Computed values

DFT (r2SCAN) predicts that interstitial H next to interstitial N in monoclinic HfO2 in P21/c (remark: H_i–N_i can rearrange into a lower defect) has a metastable transition level ε(+/2+) measured from the VBM of 1.45 eV, a metastable transition level ε(0/+) measured from the VBM of 1.07 eV and a metastable transition level ε(−/0) measured from the VBM of 2.90 eV. hybrid DFT (HSE06) predicts that V_Zr-Cl_O in m-ZrO2 (remark: Cl_O–v_Zr(0) can rearrange into a lower defect; the host may rearrange around Cl_O–v_Zr(0); Cl_O–v_Zr can rearrange into a lower defect) has a metastable transition level ε(−/0) measured from the VBM of 1.35 eV and a metastable transition level ε(−/0) measured down from the CBM of 3.86 eV.